DFT (PBEsol) run on polar Pca2₁ ZrO₂ containing Sr on 3.12% of cation sites together with compensating O-site vacancies on 1.56% of O sites, (111) film, +2% epitaxial strain, one Zr₃₁SrO₆₃ SQS supercell (remark: not checked against measurements) finished: mean static dielectric constant at fixed strain = 29.4, static dielectric constant perpendicular to the film plane at constant strain = 28.5, average high-frequency dielectric constant ε_∞ = 5.43, ε_aa(0) at fixed strain, a being the long axis = 24.3, ε_22^S (static) = 31.4, low-frequency dielectric constant along [001], the polar axis, at constant strain = 32.6
DFT (PBEsol) run on barium-doped Hf₀.₅Zr₀.₅O₂, monoclinic P21/c polymorph, 3.12% cation-site substitution, 1.56% of O sites vacant as compensation, in-plane lattice fixed to the polar phase's (111) plane at 0% biaxial strain, most stable orientation of this phase, one Zr₁₆Hf₁₅BaO₆₃ special quasirandom structure (remark: not checked against measurements; linear only in small fields) finished: mean static dielectric constant at fixed strain = 26.1, static out-of-plane κ at fixed strain, long axis ≈55° and twofold axis ≈55° from the film normal, normal within its acute angle = 25.0, lowest principal low-frequency permittivity at constant strain, electronic plus ionic = 17.9, intermediate principal static dielectric constant at constant strain = 25.2, largest principal static dielectric constant at fixed strain = 35.1
DFT (LDA) run on r-TiO₂ (rutile phase), (110) film at +3% biaxial strain, space group Ima2, the ideal rutile cell's axes a ≤ b, single domain at 0 K and fixed strain (remark: the same calculation in r2SCAN+rVV10 missed its lab check; the cell is polar, so this may be a frozen ferroelectric's response; undoped rutile TiO2 comes out much too soft) finished: isotropic average of the static dielectric tensor = 194, static dielectric constant ε_s normal to the film plane = 88.0, zero-frequency relative permittivity along a = 120, static permittivity ε_b = 120, c-axis static dielectric constant = 342
DFT (r2SCAN) run on polar orthorhombic (Pca21) HfO2 with La on 6.25% of the cation sites and Mo on 3.12% of the cation sites, stress-free, one quasi-random Hf29La2MoO64 cell finished: mean static dielectric constant at fixed strain = 24.9, ε_aa(0) at fixed strain, a being the long axis = 21.0, ε_22^S (static) = 27.8, low-frequency dielectric constant along [001], the polar axis, at constant strain = 26.0
hybrid DFT (HSE06) run on m-phase ZrO₂ (P21/c) with a tellurium content of 12.5% of all cations, fully relaxed Zr₂₈Te₄O₆₄ supercell, one special quasi-random structure finished: mean static dielectric constant at fixed strain = 24.9, lowest principal low-frequency permittivity at constant strain, electronic plus ionic = 18.8, intermediate principal static dielectric constant at constant strain = 23.8, largest principal static dielectric constant at fixed strain = 32.2
DFT (LDA) run on gadolinium-doped tetragonal HfO₂ (space group P42/nmc) with Gd on 6.25% of its cation sites and compensating vacancies on 1.56% of its O sites, in-plane lattice fixed to the polar phase's (111) plane at -2% biaxial strain, most stable orientation of this phase, one Hf₃₀Gd₂O₆₃ special quasirandom structure (remark: the same calculation in r2SCAN+rVV10 missed its lab check; the tetragonal cell is distorted, and is tetragonal only on average; linear only in small fields) finished: mean static dielectric constant at fixed strain = 26.0, strain-clamped static relative permittivity normal to the film, c axis at about 55° to the normal = 25.3, lowest principal low-frequency permittivity at constant strain, electronic plus ionic = 19.5, intermediate principal static dielectric constant at constant strain = 27.4, largest principal static dielectric constant at fixed strain = 31.2
r2SCAN+rVV10 with PBEsol's Born charges and ε∞ run on anatase TiO₂ with gallium replacing 3 of the titanium atoms and 1 gallium interstitial in every 16 formula units, lowest in energy of the arrangements tried, relaxed to σ_ij = 0, P1 space group, ideal anatase frame with a ≤ b, one domain, fixed-strain response at 0 K (remark: this method missed its lab check; the cell is polar, so this may be a frozen ferroelectric's response) finished: isotropic average of the static dielectric tensor = 44.8, zero-frequency relative permittivity along a = 47.6, static permittivity ε_b = 61.5, c-axis static dielectric constant = 25.5
DFT (r2SCAN) run on La,Ti-codoped m-HfO₂ (P21/c), 12.5% La and 6.25% Ti per cation site, compensating V_O on 3.12% of O sites, fully relaxed Hf₂₆La₄Ti₂O₆₂ supercell, one special quasi-random structure finished: mean static dielectric constant at fixed strain = 21.1, lowest principal low-frequency permittivity at constant strain, electronic plus ionic = 17.2, intermediate principal static dielectric constant at constant strain = 22.6, largest principal static dielectric constant at fixed strain = 23.7
DFT (r2SCAN) run on tetragonal (P42/nmc) Hf₀.₂₅Zr₀.₇₅O₂ doped with 3.12 at.% Ce (cation basis), fully relaxed Zr₂₄Hf₇CeO₆₄ supercell, one special quasi-random structure (remark: the same calculation in r2SCAN+rVV10 missed its lab check) finished: mean static dielectric constant at fixed strain = 65.0, lowest principal low-frequency permittivity at constant strain, electronic plus ionic = 18.5, intermediate principal static dielectric constant at constant strain = 85.2, largest principal static dielectric constant at fixed strain = 91.3
hybrid DFT (HSE06) run on Gd,Si-codoped m-HfO₂ (P21/c), 6.25% Gd and 3.12% Si per cation site, compensating V_O on 1.56% of O sites, fully relaxed Hf₂₉Gd₂SiO₆₃ supercell, one special quasi-random structure finished: mean static dielectric constant at fixed strain = 17.3, lowest principal low-frequency permittivity at constant strain, electronic plus ionic = 14.8, intermediate principal static dielectric constant at constant strain = 17.2, largest principal static dielectric constant at fixed strain = 19.8
DFT (PBEsol) run on polar Pca2₁ ZrO₂ containing Sb on 6.25% of cation sites together with compensating O-site vacancies on 1.56% of O sites, fully relaxed Zr₃₀Sb₂O₆₃ supercell, one special quasi-random structure finished: mean static dielectric constant at fixed strain = 27.3, ε_aa(0) at fixed strain, a being the long axis = 24.1, ε_22^S (static) = 29.3, low-frequency dielectric constant along [001], the polar axis, at constant strain = 28.5
DFT (r2SCAN) run on polar Pca2₁ ZrO₂ containing Ca on 3.12% of cation sites together with compensating O-site vacancies on 1.56% of O sites, (111) film, +1% epitaxial strain, one Zr₃₁CaO₆₃ SQS supercell (remark: not checked against measurements) finished: mean static dielectric constant at fixed strain = 27.1, static dielectric constant perpendicular to the film plane at constant strain = 26.9, average high-frequency dielectric constant ε_∞ = 4.96, ε_aa(0) at fixed strain, a being the long axis = 22.4, ε_22^S (static) = 28.8, low-frequency dielectric constant along [001], the polar axis, at constant strain = 30.0
r2SCAN+rVV10 run on lanthanum-doped tetragonal HfO₂ (space group P42/nmc) with La on 6.25% of its cation sites and compensating vacancies on 1.56% of its O sites, in-plane lattice fixed to the polar phase's (111) plane at 0% biaxial strain, most stable orientation of this phase, one Hf₃₀La₂O₆₃ special quasirandom structure (remark: this method missed its lab check; the tetragonal cell is distorted, and is tetragonal only on average) finished: mean static dielectric constant at fixed strain = 31.2, strain-clamped static relative permittivity normal to the film, c axis at about 55° to the normal = 33.1, lowest principal low-frequency permittivity at constant strain, electronic plus ionic = 22.8, intermediate principal static dielectric constant at constant strain = 29.6, largest principal static dielectric constant at fixed strain = 41.3
DFT (PBEsol) run on rutile TiO2 with 1 Sn for Ti in 8 formula units, (001) film at +2% biaxial strain, space group P1, the ideal rutile cell's axes a ≤ b, single domain at 0 K and fixed strain (remark: the same calculation in r2SCAN+rVV10 missed its lab check; functionals disagree on whether it's polar; the cell is polar, so this may be a frozen ferroelectric's response; undoped rutile TiO2 comes out much too soft) finished: isotropic average of the static dielectric tensor = 156, static dielectric constant ε_s normal to the film plane = 183, zero-frequency relative permittivity along a = 135, static permittivity ε_b = 149, c-axis static dielectric constant = 183
DFT (r2SCAN) run on monoclinic ZrO₂ (P21/c) alloyed with Zn and Mo at 3.12% and 3.12% of the metal sites, respectively, fully relaxed Zr₃₀ZnMoO₆₄ supercell, one special quasi-random structure finished: mean static dielectric constant at fixed strain = 21.1, lowest principal low-frequency permittivity at constant strain, electronic plus ionic = 17.3, intermediate principal static dielectric constant at constant strain = 22.1, largest principal static dielectric constant at fixed strain = 23.9
DFT (LDA) run on indium- and vanadium-doped TiO₂ anatase (1 In and 1 V in place of titanium in 8 formula units), lowest arrangement found, stress-free, space group Cmm2, the ideal anatase cell's axes a ≤ b, single domain at 0 K and fixed strain (remark: the same calculation in r2SCAN+rVV10 missed its lab check; the cell is polar, so this may be a frozen ferroelectric's response) finished: isotropic average of the static dielectric tensor = 43.2, zero-frequency relative permittivity along a = 70.0, static permittivity ε_b = 40.1, c-axis static dielectric constant = 19.6
DFT (LDA) run on m-phase ZrO₂ (P21/c) with a cerium content of 6.25% of all cations, in-plane lattice fixed to the polar phase's (001) plane at +2% biaxial strain, most stable orientation of this phase, one Zr₃₀Ce₂O₆₄ special quasirandom structure (remark: not checked against measurements) finished: mean static dielectric constant at fixed strain = 20.1, clamped out-of-plane static permittivity, with the long and twofold axes both in the film plane = 22.7, average high-frequency dielectric constant ε_∞ = 5.40, lowest principal low-frequency permittivity at constant strain, electronic plus ionic = 17.1, intermediate principal static dielectric constant at constant strain = 20.4, largest principal static dielectric constant at fixed strain = 22.7
r2SCAN+rVV10 run on aluminum-doped tetragonal HfO₂ (space group P42/nmc) with Al on 6.25% of its cation sites and compensating vacancies on 1.56% of its O sites, in-plane lattice fixed to the polar phase's (111) plane at +3% biaxial strain, most stable orientation of this phase, one Hf₃₀Al₂O₆₃ special quasirandom structure (remark: this method missed its lab check; the tetragonal cell is distorted, and is tetragonal only on average) finished: mean static dielectric constant at fixed strain = 36.6, strain-clamped static relative permittivity normal to the film, c axis at about 55° to the normal = 26.8, lowest principal low-frequency permittivity at constant strain, electronic plus ionic = 18.6, intermediate principal static dielectric constant at constant strain = 31.5, largest principal static dielectric constant at fixed strain = 59.9
DFT (PBEsol) run on 6.25 cat% Y-doped polar orthorhombic HfO₂ (Pca21) with charge-compensating vacancies on 1.56% of the oxygen sites and dopants sequentially filling neighboring cation layers perpendicular to the c axis, Hf₃₀Y₂O₆₃ supercell, zero stress finished: mean static dielectric constant at fixed strain = 22.5, ε_aa(0) at fixed strain, a being the long axis = 20.1, ε_22^S (static) = 24.1, low-frequency dielectric constant along [001], the polar axis, at constant strain = 23.3
DFT (r2SCAN) run on tetragonal (P42/nmc) Hf0.5Zr0.5O2 with Ti on 6.25% of the cation sites, clamped to the polar phase's (111) plane at -2% biaxial strain, in its own lowest orientation, one quasi-random Hf15Zr15Ti2O64 cell (remark: the same calculation in r2SCAN+rVV10 missed its lab check; the tetragonal cell is distorted, and is tetragonal only on average) finished: mean static dielectric constant at fixed strain = 26.2, strain-clamped static relative permittivity normal to the film, c axis at about 55° to the normal = 22.4, lowest principal low-frequency permittivity at constant strain, electronic plus ionic = 18.0, intermediate principal static dielectric constant at constant strain = 24.8, largest principal static dielectric constant at fixed strain = 35.7
r2SCAN+rVV10 run on P42/nmc tetragonal modification of ZrO₂, epitaxially strained to the (011) plane of the polar phase at 0% biaxial strain, in its own lowest-energy orientation (remark: this method missed its lab check) finished: mean static dielectric constant at fixed strain = 53.2, strain-clamped static relative permittivity normal to the film, fourfold axis perpendicular to the film normal = 72.6, lowest principal low-frequency permittivity at constant strain, electronic plus ionic = 17.8, intermediate principal static dielectric constant at constant strain = 69.1, largest principal static dielectric constant at fixed strain = 72.6
DFT (LDA) run on tetragonal (P42/nmc) ZrO2 with Al on 12.5% of the cation sites and W on 6.25% of the cation sites, stress-free, one quasi-random Zr26Al4W2O64 cell (remark: the same calculation in r2SCAN+rVV10 missed its lab check; the tetragonal cell is distorted, and is tetragonal only on average) finished: mean static dielectric constant at fixed strain = 31.0, lowest principal low-frequency permittivity at constant strain, electronic plus ionic = 20.6, intermediate principal static dielectric constant at constant strain = 29.9, largest principal static dielectric constant at fixed strain = 42.6
DFT (LDA) run on rutile-structured TiO₂ with Ti-site Sn substitution (1 in 8 f.u.), P1̄ film in (101) orientation, in-plane lattice locked to RuO₂, ideal rutile coordinate system, one domain, fixed cell at 0 K (remark: the same calculation in r2SCAN+rVV10 missed its lab check; functionals disagree on whether it's polar; for one orientation of the dopants; undoped rutile TiO2 comes out much too soft) finished: isotropic average of the static dielectric tensor = 204, static dielectric constant ε_s normal to the film plane = 255, zero-frequency relative permittivity along a = 285, static permittivity ε_b = 172, c-axis static dielectric constant = 156
DFT (r2SCAN) run on Ce-doped t-HfO₂ (P42/nmc) at 6.25% of cation sites, with dopants filling successive neighbouring cation planes perpendicular to the polar-phase c axis, Hf₃₀Ce₂O₆₄ supercell, zero stress (remark: the same calculation in r2SCAN+rVV10 missed its lab check; functionals disagree widely) finished: mean static dielectric constant at fixed strain = 123.9, lowest principal low-frequency permittivity at constant strain, electronic plus ionic = 18.2, intermediate principal static dielectric constant at constant strain = 169.4, largest principal static dielectric constant at fixed strain = 184.2